Simulation summary

| crystal | space group | functional | remark | electrooptic constant r33 [pm/V] | electrooptic constant r22 [pm/V] | electrooptic constant r11 [pm/V] | electrooptic constant r13 [pm/V] | electrooptic constant r41 [pm/V] | electrooptic constant r51 [pm/V] |
|---|---|---|---|---|---|---|---|---|---|
| Y2ScInS6 | R3 | r²SCAN | signs depend on the cell's orientation | 2.86 | -1.42 | -0.60 | -0.45 | -0.31 | -0.14 |